SevenNet-0 (machine-learned potential) run on zinc gallium oxide spinel, neutral antisite Ga on the Zn sublattice (Ga_{Zn}), 28-atom host supercell, chemical potentials taken from the elemental phases finished: E_f = 0.4 eV
DFT-PBE run on SnGe2SiO8 (space group Cmm2), neutral O vacancy (next to 2 Ge and 1 Sn), 24-atom cell, from the pure elements finished: E_f = 4.0 eV
DFT-r2SCAN run on palladium diselenide (PdSe2) (space group Pbca), neutral Se vacancy defect (Vac_{Se}), Se-rich limit, 24-atom supercell (remark: doubtful: it includes the strain energy of another functional's geometry) finished: E_f = 1.0 eV
PET-OMat-S (machine-learned potential) run on PbSnS2 (space group P-1), neutral Pb vacancy defect (Vac_{Pb}), 32-atom host supercell, chemical potentials taken from the elemental phases finished: E_f = 1.1 eV
DFT-PBEsol run on In2Ga3AlN6 (space group Cm), neutral N interstitial, 24-atom cell, from the pure elements finished: E_f = 3.6 eV
DFT-PBE run on WVS3Se (space group P3m1), neutral antisite S on the W sublattice (S_{W}), 24-atom host supercell, chemical potentials taken from the elemental phases (remark: doubtful: it includes the strain energy of another functional's geometry) finished: E_f = 6.7 eV
PET-OMat-S (machine-learned potential) run on Ge7Si3 (space group R3m), neutral Si vacancy (site 3 of 3), 30-atom cell, Ge-rich finished: E_f = 2.6 eV
revTPSS run on hP12-tungsten diboride, neutral W vacancy defect (Vac_{W}), B-rich limit, 48-atom supercell (remark: doubtful: it includes the strain energy of another functional's geometry) finished: E_f = 1.6 eV
PET-OMat-S (machine-learned potential) run on Sn2SeTe (space group R-3m), neutral interstitial Se (Se_{i}), 28-atom host supercell, chemical potentials taken from the elemental phases finished: E_f = 1.3 eV
DFT-r2SCAN run on Hf2Zr3NbN6 (space group P2/m), neutral N vacancy defect (Vac_{N}) (next to 2 Hf, 2 Nb and 2 Zr), 24-atom host supercell, chemical potentials taken from the elemental phases finished: E_f = 3.0 eV
PBE+D3(BJ) run on HgInAlTe4 (space group I-4), neutral Al-on-In antisite, 35-atom cell, from the pure elements finished: E_f = -0.2 eV
DFT-PBEsol run on HfZrC2 (space group R-3m), neutral O interstitial (O_{i}), 28-atom host supercell, chemical potentials taken from the elemental phases (remark: doubtful) finished: E_f = 0.7 eV
PET-MAD-S 1.6 (machine-learned potential) run on iridium (Ir), neutral monovacancy (Vac_{Ir}), 27-atom host supercell, chemical potentials taken from the elemental phases finished: E_f = 2.1 eV [observed: Ir (Fm-3m): vacancy formation energy = 1.97 eV]
DFT-PBE run on HfWN2 (space group P-6m2), neutral Hf-on-W antisite, 36-atom cell, from the pure elements (remark: doubtful) finished: E_f = -2.9 eV
DFT-PBEsol run on Ge2N2O (space group Cmc21), neutral O vacancy defect (Vac_{O}), 30-atom host supercell, chemical potentials taken from the elemental phases finished: E_f = 3.3 eV
r²SCAN+SOC run on GaAlNAs (space group P3m1), neutral H interstitial (H_{i}), 36-atom host supercell, chemical potentials taken from the elemental phases (remark: doubtful: it includes the strain energy of another functional's geometry) finished: E_f = -0.3 eV